Within BEEF-vdW, rhombohedral Zr2Nb3Fe [R-3m] is found to have a density of electronic states g(E) within roughly 0.4 eV on either side of the Fermi level of 0.993 states/eV per atom.

cubic Pt3In8Ga [Pm-3m] was studied in GGA-PBEsol, where its density of electronic states g(E) within roughly 0.4 eV on either side of the Fermi level equals 0.336 states/eV per atom.

Nb3B2 [P4/mbm] was studied in r²SCAN, where its density of electronic states g(E) within roughly 0.4 eV on either side of the Fermi level equals 0.292 states/eV per atom.

Within DFT-LDA, a neutral Ba vacancy in tetragonal Ba2RhIr3Sn4 [P-4m2] (30-atom host supercell) is found to have a density of electronic states g(E) within roughly 0.4 eV on either side of the Fermi level of 0.614 states/eV per atom.

P at the S position (site 2 of 4) in trigonal Mo3SnS4Se4 [P3m1] (1-in-12 replacement) was studied in GFN1-xTB (tight binding), where its density of electronic states g(E) within roughly 0.4 eV on either side of the Fermi level equals 0.359 states/eV per atom.

Within TPSS, rhombohedral Pd2AuSi4 [R-3m] is found to have a density of electronic states g(E) within roughly 0.4 eV on either side of the Fermi level of 0.318 states/eV per atom.

In at the Zn position in tetragonal Rh2Zn [I4/mmm] (1-in-9 replacement) was studied in N12, where its density of electronic states g(E) within roughly 0.4 eV on either side of the Fermi level equals 1.169 states/eV per atom.

hexagonal Ti2AlN [P63/mmc] was studied in DFT-LDA, where its density of electronic states g(E) within roughly 0.4 eV on either side of the Fermi level equals 0.452 states/eV per atom.

Within r²SCAN, Co at the Ir position (site 2 of 4) in monoclinic barium iridium trioxide [C2/m] (1-in-6 replacement) is found to have a density of electronic states g(E) within roughly 0.4 eV on either side of the Fermi level of 0.356 states/eV per atom, a spin polarisation in the vicinity of the Fermi level of -48.06 %, a cell spin magnetic moment of 4 μ_B and a largest atomic spin magnetic moment of 0.654 μ_B.

Cr at the Co position in Heusler TiCo2Al (1-in-16 replacement) was studied in GGA-PBEsol, where its density of electronic states g(E) within roughly 0.4 eV on either side of the Fermi level equals 0.631 states/eV per atom, its spin polarisation in the vicinity of the Fermi level equals 23.83 %, its cell spin magnetic moment equals 4.6 μ_B and its largest atomic spin magnetic moment equals 0.533 μ_B.

Cd at the Al position (site 5 of 5) in tetragonal Ag3Al5 [P4mm] (1-in-20 replacement) was studied in r2SCAN+rVV10, where its density of electronic states g(E) within roughly 0.4 eV on either side of the Fermi level equals 0.261 states/eV per atom.

Within r²SCAN, cubic LiCu2Si [Fm-3m] is found to have a density of electronic states g(E) within roughly 0.4 eV on either side of the Fermi level of 0.208 states/eV per atom.

tetragonal YNb2Al4 [I4/mmm] was studied in rev-vdW-DF2, where its density of electronic states g(E) within roughly 0.4 eV on either side of the Fermi level equals 0.609 states/eV per atom.

orthorhombic Li3Ag2Cu [Amm2] was studied in AM05, where its density of electronic states g(E) within roughly 0.4 eV on either side of the Fermi level equals 0.308 states/eV per atom.

Within r2SCAN+SOC, Ge substituting for Si in La4Si2Sb [I-42d] (1 in 8) is found to have a density of electronic states g(E) within roughly 0.4 eV on either side of the Fermi level of 0.697 states/eV per atom.

Within r²SCAN, Li at the Ag position in L12 Ag3In (1-in-24 replacement) (remark: doubtful) is found to have a density of electronic states g(E) within roughly 0.4 eV on either side of the Fermi level of 0.308 states/eV per atom.

Within N12, a neutral Ni antisite on the In site in hexagonal YNi2In [P63/mmc] (32-atom host supercell) is found to have a density of electronic states g(E) within roughly 0.4 eV on either side of the Fermi level of 0.692 states/eV per atom.

tetragonal ThIrSi3 [I4mm] was studied in GGA-PBEsol, where its density of electronic states g(E) within roughly 0.4 eV on either side of the Fermi level equals 0.404 states/eV per atom.

cubic TiPdZnAl [F-43m] was studied in r2SCAN+SOC, where its density of electronic states g(E) within roughly 0.4 eV on either side of the Fermi level equals 0.552 states/eV per atom.

A neutral Mg vacancy in CaMg2La [Fm-3m] (32-atom cell) was studied in HSE, where its density of electronic states g(E) within roughly 0.4 eV on either side of the Fermi level equals 0.703 states/eV per atom.

Pt at the Pd position (10-fold site) in tetragonal ScPd7P2 [I4/mmm] (1-in-35 replacement) was studied in HSE, where its density of electronic states g(E) within roughly 0.4 eV on either side of the Fermi level equals 0.288 states/eV per atom.

Within r2SCAN+SOC, Pb substituting for As (site 3 of 3) in Ca2NbNi3As4 [C222] (1 in 12) is found to have a density of electronic states g(E) within roughly 0.4 eV on either side of the Fermi level of 0.464 states/eV per atom.

Within SOGGA, L12 ScIr3 is found to have a density of electronic states g(E) within roughly 0.4 eV on either side of the Fermi level of 0.922 states/eV per atom.

A neutral Ca-on-Pd antisite in Ca3Pd2 [R-3] (30-atom cell) was studied in GGA-PBEsol, where its density of electronic states g(E) within roughly 0.4 eV on either side of the Fermi level equals 0.505 states/eV per atom.

Within AM05, Sn at the Ge position in hexagonal CaRh6Ge3Sb [P-6m2] (1-in-9 replacement) is found to have a density of electronic states g(E) within roughly 0.4 eV on either side of the Fermi level of 0.420 states/eV per atom.

Within r²SCAN, rhombohedral diiron triselenide [R-3c] is found to have a density of electronic states g(E) within roughly 0.4 eV on either side of the Fermi level of 0.743 states/eV per atom.

Li at the Au position (12-fold site) in orthorhombic Au4AgCu2 [Pbam] (1-in-16 replacement) was studied in GGA-PBEsol, where its density of electronic states g(E) within roughly 0.4 eV on either side of the Fermi level equals 0.304 states/eV per atom.

Mo at the vanadium position in cubic ZrNbV4 [F-43m] (1-in-16 replacement) was studied in rMS-RPBEl, where its density of electronic states g(E) within roughly 0.4 eV on either side of the Fermi level equals 1.456 states/eV per atom.

C at the N position (next to 3 Ti and 3 Zr) in rhombohedral ZrTi2VN4 [R-3m] (1-in-16 replacement) was studied in HSE, where its density of electronic states g(E) within roughly 0.4 eV on either side of the Fermi level equals 0.285 states/eV per atom.

monoclinic In3Al2As5 [C2/m] was studied in HISS, where its density of electronic states g(E) within roughly 0.4 eV on either side of the Fermi level equals 0.375 states/eV per atom.

Within r2SCAN+SOC, In at the Tl position (site 2 of 2) in orthorhombic AuTlSb [Pna21] (1-in-8 replacement) is found to have a density of electronic states g(E) within roughly 0.4 eV on either side of the Fermi level of 0.280 states/eV per atom.

tetragonal Ca2Ir2GaSi [P4mm] was studied in r2SCAN+SOC, where its density of electronic states g(E) within roughly 0.4 eV on either side of the Fermi level equals 0.388 states/eV per atom.